DFT results

MACE-MPA-0 (machine-learned potential) predicts that ordered Sr0.5Ca0.5O (P-4m2) has an energy of mixing from CaO and SrO in the F-43m structure of 13.20 meV/atom.